Calculated properties

hexagonal Se₂SnTa in #187 was studied in r2SCAN, where its formation energy per atom equals -0.68 eV per atom.
orthorhombic Ni₆TaV₂Zn₃ in #65 was studied in PET-OMat-S (machine-learned potential), where its formation energy per atom equals -0.24 eV per atom.
Within MACE-MPA-0 (machine-learned potential), Ni2Ga2Al in P-3m1 is found to have a formation energy per atom of -0.47 eV per atom.
Within PET-MAD-S 1.6 (machine-learned potential), La3RhZn3Ge2 in P-62m is found to have a formation energy per atom of -0.75 eV per atom.
orthorhombic CrW in #74 was studied in OFR2 (remark: doubtful: it includes the strain energy of another functional's geometry), where its formation energy per atom equals 0.09 eV per atom.
Within RPA@r2SCAN, cubic Al₂O₆PbSr in #225 is found to have a formation energy per atom of -2.44 eV per atom.
Within PBEsol, monoclinic GdO₁₂Sc₄Y₃ in #6 is found to have a formation energy per atom of -3.63 eV per atom.
Within PET-MAD-S 1.6 (machine-learned potential), orthorhombic AlGa₂N₄Y in #25 is found to have a formation energy per atom of -1.06 eV per atom.
Within PET-OMat-S (machine-learned potential), MoCu2Ru2Ni3 in Pmm2 is found to have a formation energy per atom of 0.14 eV per atom.
orthorhombic As₂Ba₅P in #40 was studied in r2SCAN, where its formation energy per atom equals -1.21 eV per atom.
Within PBEsol, CaMg2Cu2 in I4/mmm is found to have a formation energy per atom of -0.06 eV per atom.
Ba3CaTe4 in P2/c was studied in PET-MAD-S 1.6 (machine-learned potential), where its formation energy per atom equals -2.09 eV per atom.
Within PBEsol, monoclinic Co₂Ge₃Ni₂Si₅ in #8 is found to have a formation energy per atom of -0.39 eV per atom.
Within rev-vdW-DF2, tetragonal Hf₄PSi in #124 (remark: doubtful: it includes the strain energy of another functional's geometry) is found to have a formation energy per atom of -0.88 eV per atom.
Within BLYP, orthorhombic PZnZr₃ in #63 (remark: doubtful: it includes the strain energy of another functional's geometry) is found to have a formation energy per atom of -0.59 eV per atom.
Within r2SCAN+D3(BJ), rhombohedral AuO₂Y in #166 is found to have a formation energy per atom of -2.46 eV per atom.
Within PBEsol, orthorhombic Al₅InRb₄ in #44 is found to have a formation energy per atom of 0.04 eV per atom.
Hf2MoPtSi2 in Pmn21 was studied in PET-MAD-S 1.6 (machine-learned potential), where its formation energy per atom equals -0.92 eV per atom.
Within r2SCAN, monoclinic Co₂Se₃Ti in #11 (remark: doubtful: it includes the strain energy of another functional's geometry) is found to have a formation energy per atom of -0.68 eV per atom.
monoclinic Ca₃Co₄Ga₂ in #12 was studied in PBEsol, where its formation energy per atom equals -0.15 eV per atom.
monoclinic Ge₂SSe₂Te in #4 was studied in LDA (remark: doubtful: it includes the strain energy of another functional's geometry), where its formation energy per atom equals -0.16 eV per atom.
Within SOGGA, monoclinic CGe₂PbSi₆ in #8 is found to have a formation energy per atom of 0.25 eV per atom.
Within r2SCAN, trigonal Ba₃NbO₉SrTa in #156 is found to have a formation energy per atom of -3.27 eV per atom.
Within r2SCAN, triclinic Pb₇S₂Se₂Te₃ in #2 is found to have a formation energy per atom of -0.59 eV per atom.
Within r2SCAN+D3(BJ)-ATM, tetragonal AgAuCa₆ in #139 is found to have a formation energy per atom of -0.28 eV per atom.
Within optB86b-vdW, trigonal P₂TiW in #164 (remark: doubtful: it includes the strain energy of another functional's geometry) is found to have a formation energy per atom of -0.79 eV per atom.
hexagonal PdSmZn in #189 was studied in optPBE-vdW, where its formation energy per atom equals -0.68 eV per atom.
Within r2SCAN, orthorhombic CGa₂Ta₄ in #55 is found to have a formation energy per atom of -0.40 eV per atom.
Within LDA, ZrNbCN in P3m1 (remark: doubtful: it includes the strain energy of another functional's geometry) is found to have a formation energy per atom of -1.13 eV per atom.
orthorhombic Au₈Hf₃Sc₃ in #38 was studied in HSE06, where its formation energy per atom equals -0.64 eV per atom.
Co2Cu5 in Immm was studied in LDA (remark: doubtful: it includes the strain energy of another functional's geometry), where its formation energy per atom equals 0.19 eV per atom.
Within SevenNet-0 (machine-learned potential), orthorhombic BiIn₆Ni₄Sb in #38 is found to have a formation energy per atom of -0.13 eV per atom.